| Crystal | Symmetry | Case | Theory | Result |
|---|---|---|---|---|
| hexagonal CaPtAs (11$\bar{2}$0) | #187 | film 6.3 angstroms in thickness | r²SCAN | average nearest-neighbor distance ⟨d$_{NN}$⟩ 2.618 Å; film thickness (nucleus to nucleus) 4.507 Å; shortest nearest-neighbor distance 2.383 Å |
| monoclinic Rb$_{2}$ZrCl$_{2}$I$_{4}$ (001) | #12 | film 12.8 angstroms in thickness | r²SCAN | average nearest-neighbor distance ⟨d$_{NN}$⟩ 2.905 Å; film thickness (nucleus to nucleus) 10.07 Å; shortest nearest-neighbor distance 2.421 Å |
| MnAl$_{3}$ | - | (100) thin film, ~9 Å thick, outermost Al replaced by In | PBEsol | average nearest-neighbor distance ⟨d$_{NN}$⟩ 2.423 Å; separation of the outermost nuclei along the surface normal 8.357 Å; separation between a replacement atom and the closest atom in the rest of the thin film 2.646 Å |
| orthorhombic MnBiO$_{4}$ (010) | #65 | film 13.5 angstroms in thickness | r²SCAN | average nearest-neighbor distance ⟨d$_{NN}$⟩ 1.956 Å; film thickness (nucleus to nucleus) 11.91 Å; shortest nearest-neighbor distance 1.846 Å |
| tetragonal HfPd$_{2}$Ag (110) | #123 | film 7.2 angstroms in thickness | r²SCAN | average nearest-neighbor distance ⟨d$_{NN}$⟩ 2.737 Å; film thickness (nucleus to nucleus) 4.937 Å; shortest nearest-neighbor distance 2.691 Å |
| TaRh | - | (001) film, about 11 Å thick ({0001} on the underlying hexagonal axes), with Ir for the outermost Rh | PBEsol | average nearest-neighbor distance ⟨d$_{NN}$⟩ 2.656 Å; separation of the outermost nuclei along the surface normal 9.210 Å; separation between a replacement atom and the closest atom in the rest of the thin film 2.628 Å |
| hexagonal YAuSi (11$\bar{2}$0) | #187 | film 6.4 angstroms in thickness | r²SCAN | average nearest-neighbor distance ⟨d$_{NN}$⟩ 2.640 Å; film thickness (nucleus to nucleus) 4.651 Å; shortest nearest-neighbor distance 2.450 Å |
| monoclinic HfVO$_{4}$ (001) | #14 | film 14.6 angstroms in thickness | r²SCAN | average nearest-neighbor distance ⟨d$_{NN}$⟩ 1.895 Å; film thickness (nucleus to nucleus) 14.41 Å; shortest nearest-neighbor distance 1.692 Å |